Computed values

Task: estimate the HSE result for Ag2InGaTe2Se2 (P1).
Answer: calculated band gap 1.1 eV

Q: What does HSE give for Ba4SrO5 (I4/m)?
A: The calculated band gap is 3.5 eV.

Task: estimate the HSE result for (ClF2)(PF6) (Pcca).
Answer: calculated band gap 5.4 eV

Task: estimate the GW (G0W0@r2SCAN) result for AuSi2P3 (Cmc21) (start: r²SCAN).
Answer: calculated band gap 1.4 eV

Q: What does HSE06+D3 give for AgZn2AlS4 (silver zinc aluminum sulfide) (Pmn21)?
A: The calculated band gap is 3.4 eV.

Q: What does HSE give for Ba16Ga8TaNb7O48 (P3m1)?
A: The calculated band gap is 4.7 eV.

Task: estimate the r²SCAN result for Li2PtH3 (Immm).
Answer: calculated band gap 0.0 eV

Q: What does HSE give for SmLuO2(O2) (Cm) (remark: 4f levels left out)?
A: The calculated band gap is 5.7 eV.

Q: What does r²SCAN give for Pb2Cu2Sn2Se3S2 (C2/m)?
A: The calculated band gap is 0.2 eV.

Q: What does r²SCAN give for Sc2HfC2O (P-3m1)?
A: The calculated band gap is 0.0 eV.

Task: estimate the r2SCAN+rVV10 result for (NO)(AsF6) (P1).
Answer: calculated band gap 3.3 eV

When LiF (Fm-3m) is measured, the band gap is 13.7 eV (single crystal, optical absorption).
Task: estimate the DD-r2SCANH result for LiF (lithium fluoride) (P63/mmc).
Answer: calculated band gap 14.2 eV